First-principles data

Q: What does DFT-PBEsol give for CoPtPd₂ in No. 119?
A: The density of states within about 0.2 eV of the Fermi level is 1.155 states/eV per atom, the mean Fermi velocity is 3.064 10⁵ m/s, the spin polarisation near the Fermi level is -43.89 % and the largest spin moment on one atom is 2.047 μB.

Task: estimate the MACE-MPA-0 (machine-learned potential) result for Ti₃NbAl₈ in No. 8 (+1% uniaxial deformation along [010]).
Answer: volume 15.9 Å³/atom